* monoclinic zirconium oxide [#14], complex of C replacing O and Cl replacing O, charge 0, spin 1/2, on the O site with 4 Zr at a mean 2.21 Å and the O site with 3 Zr at a mean 2.09 Å, about C1 symmetry, nucleus: Zr with 6 O at 2.03 to 2.22 Å and 1 Cl at 2.44 Å, 4.71 Å from the atom with the most spin: r²SCAN on HSE06 geometries (remark: this charge is never the stable one; the isotropic part is numerically unsure by about 3 MHz; the isotropic part lacks core polarization; in a test radical the isotropic part was over 25% off the all-electron value) a_iso(⁹¹Zr) -12.9 MHz
* I adsorbed on the Ru(0001) surface with 1.9 preadsorbed EtCp ligands per nm², 1.59 nm² cell: optB88-vdW//rev-vdW-DF2 (remark: the same calculation in rev-vdW-DF2 missed its lab check on clean surfaces; the clean surface's cell may differ in width) change in adsorption energy relative to the clean surface (positive = weaker binding) 0.09 eV
* the reaction Ir(EtCp)(cod)* → Ir(cyclo[CCH2CH2CHCHCH2CH2CH])(EtCp)* + H* on Ir(211) precovered with 1.1 (EtCp) per nm², 1.82 nm² cell, cod: 1,5-cyclooctadiene: harmonic transition-state theory on optB88-vdW//rev-vdW-DF2 (remark: the same calculation in rev-vdW-DF2 missed its lab check on clean surfaces' barriers; the layer rearranges into a higher form than its reference, and a lower one may exist; an adsorbate's ring lies on the surface, and has nearly left its metal; the barrier may be far too high, as the path may not begin at the reactant's lowest pose; the search may have missed a lower arrangement of the layer; may be too fast, as any rise to the separated fragments isn't counted) log10(k_f/s⁻¹) at 200 °C 4.6, log10(k_f/s⁻¹) at 300 °C 6.1, log10(k_f/s⁻¹) at 400 °C 7.1
* surface reaction Si3H8* → SiH3SiHSiH3* + H* on the silicon-terminated (111) face of C54-phase TiSi2 at an initial CH3 coverage of 10.3 per nm², 1.36 nm² cell: harmonic transition-state theory on RPBE//rev-vdW-DF2 (remark: the layer has a lower arrangement that the search missed; the surface itself rearranges; the layer rearranges into a lower form than its reference; may include a further rebuilding of the surface; the barrier may be too low, as DFT didn't follow the whole path) log10 of the reactive sticking coefficient at 300 °C, neglecting site blocking by the layer -25.6
* InGaZnO4 [P2/m], Li on Zn's site next to Li on Zn's site, Ga and Zn ordered in rows, charge -1, spin 1/2, about Cs symmetry, nucleus: O with 2 Ga at 1.86 to 2.12 Å and 2 Zn at 2.03 Å, 2.67 Å from the atom with the most spin: HSE isotropic hyperfine parameter a for ¹⁷O -5.46 MHz, ¹⁷O dipolar hyperfine coupling T (A∥ = a_iso + 2T) -7.73 MHz, ¹⁷O C_Q -2.74 MHz, EFG asymmetry parameter η 0.20, net unpaired spin inside the atomic Voronoi polyhedron 0.040 electrons, net s-electron spin within the atom's projector augmented-wave sphere 0.001 electrons
* Rh [Fm-3m], Y on Rh's site at the 1/2⟨110⟩ edge dislocation, Burgers vector 1/2⟨110⟩, line along ⟨112⟩, glide plane (111), one defect per 9.3 Å of line: RPBE on PBEsol geometries (remark: the same calculation in r2SCAN missed its lab check in other metals) binding energy to the dislocation (positive = attractive) 1.12 eV
* wurtzite ZnO [P63mc], Na on Zn's site next to interstitial Li, charge 0, Cs symmetry, local vibrational mode: the 2nd highest of 2: RPBE at r²SCAN's lattice (remark: its lab check passed, but had no case like this; the structure may be metastable in r2SCAN; may lie within the host's longitudinal optical band) vibrational frequency in the harmonic approximation 598 cm⁻¹
* wurtzite aluminium nitride [#186], complex of C replacing N and Ca replacing Al, charge +1, spin 1/2, about Cs symmetry, nucleus: Al with 4 N at 1.86 to 1.94 Å, 1.94 Å from the atom with the most spin: HSE (remark: this charge is never the stable one) ²⁷Al quadrupolar coupling constant 9.37 MHz, EFG asymmetry parameter η 0.15, net unpaired spin inside the atomic Voronoi polyhedron -0.002 electrons, net s-electron spin within the atom's projector augmented-wave sphere -0.003 electrons, N_p↑ − N_p↓ in the atom's PAW sphere -0.005 electrons, d contribution to the site's PAW-sphere spin magnetisation 0.003 electrons
* hexagonal germanium oxide, complex of Al replacing Ge and Si replacing Ge, charge +1, spin 1, about C1 symmetry, nucleus: Si with 4 O at 1.60 to 1.70 Å, part of the defect, 4.53 Å from the atom with the most spin: PBEsol on HSE06 geometries net unpaired spin inside the atomic Voronoi polyhedron -0.010 electrons
* rutile TiO2 [P42/mnm], Fe on Ti's site, charge -1, spin 5/2, about D2h symmetry: DD-PBE0 on HSE06 geometries spin population summed over all Fe atoms 4.18 electrons, spin population summed over all O atoms 0.69 electrons, spin population summed over all Ti atoms 0.13 electrons
* SrTiO3/SrHfO3 superlattice (perovskite structure, (001) orientation), 2 and 2 cation planes in turn, stress-free, space group Pmc21: r²SCAN+rVV10 (remark: not checked against measurements) average bond length d_av of Sr 2.710 Å, shortest nearest-neighbour bond length at Sr sites 2.518 Å, effective coordination number (ECoN) of Sr 9.6, largest Sr displacement magnitude u_max from ideal positions 0.23 Å, average bond length d_av of Ti 1.937 Å, shortest nearest-neighbour bond length at Ti sites 1.862 Å
* aqueous cleavage of the Ge-O bond of Ge(GeH3)3-OH (a cluster model of germanium) by OH⁻, 3 further explicit waters, etchant at 1 mol/L, associative path: LC-ωPBE-D3(BJ)/SMD//B3LYP-D4 (remark: this method missed its lab check; rough, as its top isn't a saddle) ΔG‡ at 25 °C (maximum rise in G from the reactants or any prior minimum) 40.4 kJ/mol, per-bond log10 TST rate (rate in s⁻¹) for 1 M etchant at T = 25 °C 5.7
* the gas-phase protolysis NbF5 + CH3C(O)OH → Nb(CH3C(O)O)F4 + HF: PBE0-D3(BJ)//ωB97X-D3(BJ) (remark: the same calculation in ωB97M-V missed its lab check on activation energies; the saddle lies below the separated products) ΔH‡ (298 K, singlet path, vs. separated reactants) -5.6 kJ/mol
* initially bare hexagonal La2O3(0001), after adsorbing 0.8 HF per nm², reaction HF(g) → HF(surface, split or whole), 1.20 nm² cell: rev-vdW-DF2//r²SCAN+rVV10 (remark: not checked against measurements; a rebuilt layer, which a real surface needn't reach) mean ΔE_rxn from zero up to this coverage -1.51 eV
* Sn_W–H_ad complex in free-standing monolayer 2H-WS2: rev-vdW-DF2 (remark: the same atoms are lower as another defect; a lower bound, as the guest's own compounds aren't counted; not checked against measurements) ΔH_f of the neutral defect (W-rich, Sn from α-Sn, H from H2 gas) 5.57 eV, ΔH_f of the neutral defect (S-rich, Sn from α-Sn, H from H2 gas) 3.08 eV
* defective rutile TiO2 with 4 Ti substituted by V and 1 additional Ti atom removed in a cell of 16 formula units, lowest arrangement found, stress-free, space group C2, the ideal rutile cell's axes a ≤ b: DFT-LDA (remark: not checked against measurements; functionals disagree on how polar it is; the cell is polar, so this may be a frozen ferroelectric's response; undoped rutile TiO2 comes out much too soft; includes local shifts around the defects) ionic polarization calculated from formal charges 2.3 μC cm⁻²
* pristine MgO(100), intact adsorbed SiMe3(NHSiMe3), coverage 0.71 per nm²: r²SCAN on r²SCAN+rVV10 geometries adsorbate-induced VL shift vs. the surface before adsorption -0.28 eV
* NbAs (niobium monoarsenide) [#109], unsupported 0.68-nm-thick nanosheet with (112) faces, made, 6 atomic layers, unlike faces with the top one Nb-terminated, with 3.2 F atoms/nm² adsorbed in an ordered layer on the top face: PBEsol on rescaled r²SCAN geometries (remark: this method missed its lab check on elements' work functions) electron work function W, mean of the top and bottom sides 4.48 eV
* Zn_Hf point defect close to the interface of amorphous HfO2 on amorphous InGa3Zn2O8, 1.7 Å into the amorphous HfO2 from interface 1, at a site bonded to 6 O: HISS (remark: one site in one model; involves a charge at which the stack's own anions bond to each other; not converged with the cell's size; the same calculation in HSE06 missed its lab check) thermodynamic transition level ε(0/-2) relative to the valence band maximum of amorphous InGa3Zn2O8 2.65 eV
* a Ge dangling bond (backed by two Si and one Ge) with N in place of the Ge near the interface of SiO2 on relaxed Si0.5Ge0.5(001), 0.9 Å into the Si0.5Ge0.5 from interface 1: HISS (remark: one site in one model; shallow levels aren't counted) charge state stable throughout the band gap of Si0.5Ge0.5 0.00 e
* Si(100)-(2×1)-H phase with all dimers doubly occupied as H–Si–Si–H, band of the Si-H stretch of SiH bonded to three Si (3 modes per cell) at the reacting site before the step Si-H* + CoCp2 → Si-C5H5* + CoH(C5H5), 1.2 nm² cell: GGA-PBEsol mean harmonic wavenumber weighted by IR intensity 2096 cm⁻¹
* TiAl3 (titanium trialuminide) [#139], K replacing Al, the lowest of the inequivalent sites: r²SCAN (remark: not checked against measurements) solution energy of K relative to bulk K and bulk Al 4.97 eV
* otherwise clean Ge(001)-2×1 under −1.5% in-plane strain, reaction SiH2Cl* → SiH2* + Cl* (decomposition of an adsorbed fragment; the group's Cl moves to a surface Ge atom that is three or more bonds from its site, and its Si atom bonds to a surface Ge atom that is two bonds from its site) at the two atoms of one dimer (Ge-SiH2Cl and Ge-Cl), 2.48 nm² cell: RPBE//r²SCAN+rVV10 (remark: not checked against measurements; the reference surface relaxed to a lower form) ΔE_r (product at best site found) 0.12 eV
* otherwise hydrogen-terminated Ge(001) 2x1 surface, reaction SiCl4(g) → SiCl3* + Cl* (dissociative adsorption; SiCl3 goes to the Ge atom and Cl to the Sn atom) at neighbouring atoms of two dimers in one row (bare Ge and bare Sn), 2.56 nm² cell: HSE06-D3(BJ)//r²SCAN+rVV10 (remark: r2SCAN+rVV10 missed its lab check on barriers; a lower path may exist) E_a from the adsorbed state 0.56 eV, energy of the transition state above the separated reactants -0.09 eV, reverse activation barrier with an intermediate as starting state 1.96 eV, overall activation energy, largest rise from any state to a later one 0.56 eV
* alpha-Al2O3 [R-3c], Ca on Al's site next to Ge on Al's site, charge +2, spin 1, about C1 symmetry, nucleus: Ge with 6 O at 1.87 to 1.93 Å, part of the defect, 5.3 Å from the atom with the most spin: DD-PBE0 on HSE06 geometries ⁷³Ge NQCC (eQV_zz/h) -4.66 MHz, net unpaired spin inside the atomic Voronoi polyhedron 0.000 electrons
* Co-substituted Σ5 (210)[001] STGB (Ni site) of CsCl-type NiAl, 2.73 solute atoms per nm²: LDA + Landauer transport (remark: the same calculation in r2SCAN missed its lab check on pure metals' clean boundaries; the solute hardly binds there; the solute's site lies off the boundary plane; what a magnetic solute adds depends strongly on the functional; the functionals differ on the solute's moment; may not be converged; its magnetic state is unsure) change in specific resistance relative to the clean grain boundary 0.125 fΩ m², RA 0.898 fΩ m², mean electron reflectance 47.9 %, areal Landauer conductance 0.5336 ×10¹⁵ S/m²
* Hf0.5Zr0.5O2 (orthorhombic, (100) orientation) on SiO2 (amorphous), O atom (bonded to 2 Si at 1.62 to 1.63 Å with an angle of 143°; 5.2 Å from the defect's centre; 4.5 Å into the amorphous SiO2 from the other interface) at an O vacancy (charge 0; 4.6 Å into the amorphous SiO2 from the interface) in a stack: HSE (remark: one small model of the interface; the alloy is an ordered stand-in) ground-state intrinsic atomic orbital (IAO) charge on the oxygen atom -0.92 e
* a bilayer of ZrSSe (Se-Zr-S from the bottom) on SnSe2 sliding from AbC AcB to AbC BaC stacking, sites lettered from the bottom, anions in capitals, strained to a common lattice: r²SCAN+rVV10 (remark: not checked against measurements) lattice parameter 3.773 Å, in-plane biaxial strain of the SnSe2 layer -1.11 %, ε_biax of the ZrSSe (Se-Zr-S from the bottom) layer 1.07 %, magnitude of the dipole-induced potential step across an isolated ZrSSe layer on this lattice 0.092 V, change in the electrostatic potential jump, upper minus lower vacuum -111.4 mV, switchable 2D polarization (half the absolute change in out-of-plane dipole moment per unit area) 0.493 pC/m
* 4H-SiC [P63mc], Ti on Si's site next to interstitial N, 4H polytype, charge +2, spin 1/2, on the quasi-cubic site of Si, about Cs symmetry, nucleus: C with 4 Si at 1.84 to 1.89 Å, 3.76 Å from the atom with the most spin, mean of 2 alike: HSE carbon-13 contact hyperfine coupling 9.52 MHz, anisotropic ¹³C HFC A_aniso (A∥ = A_iso + 2A_aniso) 2.33 MHz, net unpaired spin inside the atomic Voronoi polyhedron 0.020 electrons, net s-electron spin within the atom's projector augmented-wave sphere 0.002 electrons, N_p↑ − N_p↓ in the atom's PAW sphere 0.011 electrons
* zinc-blende SiGe, complex of Sn replacing Ge and a Si vacancy, an ordered alloy, charge +1, spin 1/2, about Cs symmetry, nucleus: Si with 4 Ge at 2.40 Å, 6.09 Å from the atom with the most spin, mean of 2 alike: PBEsol on HSE06 geometries (remark: sensitive to the k-mesh; the isotropic part lacks core polarization) Fermi-contact hyperfine coupling a for silicon-29 -6.63 MHz, ²⁹Si dipolar hyperfine coupling T (A∥ = a_iso + 2T) -1.61 MHz
* amorphous phase of In-Ga-Zn-O with 3:1:2 cation stoichiometry, Zn atom (neighbours O at 1.95, 1.96 and 1.96 Å; nearest metal Ga at 2.89 Å; 1.72 Å from the defect) at an O vacancy with one H 3.6 Å away (charge 0; as H on metal; the missing O was bonded to 3 In and 1 Ga; the metals nearest to the vacant site are Zn at 1.7 Å, Ga at 1.8 Å, In at 2.5 Å, Zn at 2.9 Å and Zn at 3.5 Å): r²SCAN (remark: not checked against measurements; a learned potential made the glass; the isotropic part lacks core polarization; this form is never the stable one in HSE06) ⁶⁷Zn isotropic hyperfine parameter A_iso 159 MHz, ⁶⁷Zn hyperfine principal value (smallest in magnitude) 151 MHz, ⁶⁷Zn hyperfine principal value (intermediate in magnitude) 151 MHz, principal ⁶⁷Zn hyperfine coupling constant of largest magnitude 176 MHz
* α-cristobalite SiO2(101) at a hydroxyl coverage of 4.9 nm⁻² (one OH per silanol Si), reaction O-GaEt2* + N2O → O-GaEt(OEt)* + N2 (oxidant's insertion; following O-H* + GaEt3 → O-GaEt2* + C2H6; the grafted Ga is bonded to one O and one OH of the surface), 1.63 nm² cell: transition-state theory on HSE06-D3(BJ)//r²SCAN+rVV10 with a ωB97M-V cluster correction (remark: not checked against measurements) log10 k for the surface reaction of the adsorbed reactant (k in s⁻¹, 300 °C) -5.8, log10 k for the surface reaction of the adsorbed reactant (k in s⁻¹, 400 °C) -3.1